DFT results

r²SCAN on HSE06 geometries gives a boron substitutional on gallium paired with a gallium vacancy in wurtzite gallium nitride (space group P6₃mc) (charge 0, spin 3/2, about C1 symmetry, nucleus: N with 3 Ga at 1.92 to 1.93 Å, 3.61 Å from the atom with the most spin) (remark: in a test radical the isotropic part was over 25% off the all-electron value) a ¹⁴N Fermi contact hyperfine constant of 19.2 MHz and a ¹⁴N dipolar HFCC A_dip (A∥ = A_iso + 2A_dip) of 11.7 MHz.

r²SCAN on HSE06 geometries gives an arsenic substitutional on nitrogen in w-aluminum nitride (charge +2, spin 1, about Cs symmetry, nucleus: N with 4 Al at 1.86 to 1.92 Å, 3.01 Å from the atom with the most spin, mean of 2 alike) (remark: in a test radical the isotropic part was over 25% off the all-electron value) a ¹⁴N Fermi contact hyperfine constant of 7.00 MHz and a ¹⁴N dipolar HFCC A_dip (A∥ = A_iso + 2A_dip) of 3.07 MHz.

r²SCAN on HSE06 geometries gives a chromium substitutional on silicon in beta-silicon nitride (space group P6₃/m) (charge +1, spin 1/2, about Cs symmetry, nucleus: N with 3 Si at 1.72 to 1.74 Å, 3.38 Å from the atom with the most spin, mean of 2 alike) (remark: in a test radical the isotropic part was over 25% off the all-electron value) a ¹⁴N Fermi contact hyperfine constant of -0.63 MHz and a ¹⁴N dipolar HFCC A_dip (A∥ = A_iso + 2A_dip) of -0.59 MHz.

r²SCAN on HSE06 geometries gives N on O's site next to a vacancy of O in Si2N2O (space group Cmc21) (charge 0, spin 1/2, about Cs symmetry, nucleus: N with 2 Si at 1.69 Å, part of the defect and with the most spin) (remark: in a test radical the isotropic part was over 25% off the all-electron value) a ¹⁴N Fermi contact hyperfine constant of 49.0 MHz and a ¹⁴N dipolar HFCC A_dip (A∥ = A_iso + 2A_dip) of 36.8 MHz.

DD-PBE0 on HSE06 geometries gives a nitrogen substitutional on oxygen paired with interstitial fluorine in baddeleyite-type hafnium oxide (charge -1, spin 1/2, on the O site with 3 Hf at a mean 2.08 Å, about C1 symmetry, nucleus: N with 3 Hf at 2.10 to 2.15 Å and 1 F at 2.15 Å, part of the defect and with the most spin) (remark: this charge is never the stable one) a ¹⁴N Fermi contact hyperfine constant of 25.4 MHz, a ¹⁴N dipolar HFCC A_dip (A∥ = A_iso + 2A_dip) of 37.4 MHz, a ¹⁴N quadrupole coupling constant e²qQ/h of 5.39 MHz and a net spin within the atom's Voronoi cell of 0.791 electrons.